Computed values

Formula; System; Method; Remark; Shortest bond from adsorbate Cl to surface Zr [Å]; Largest Δr(Si–Cl) upon adsorption [Å]; Largest Δr(Si–C) upon adsorption [Å]
SiMe3Cl adsorbed on bare monoclinic ZrO2(-111); adsorbed as the whole molecule, 0.75 per square nanometre; r2SCAN+rVV10; at best metastable, as a reacted form is lower in r2SCAN+rVV10; 2.99; 0.045; -0.011